Computed values

CoMn2F6 in P-1
functional: r²SCAN+U
largest atomic moment: 4.26 μB
magnetisation: 0.21 T
lead of parallel spins over the best other order: -20.2 meV per magnetic atom

Na2ThSnSe4 in P2/m
functional: r²SCAN+rVV10
magnetic moment: 0.0 μB per atom

KSnSb in P63mc
functional: DFT (PBE)
formation energy: -0.3 eV per atom

CaHf2O5 in Cc
functional: r2SCAN meta-GGA
magnetic moment: 0.0 μB per atom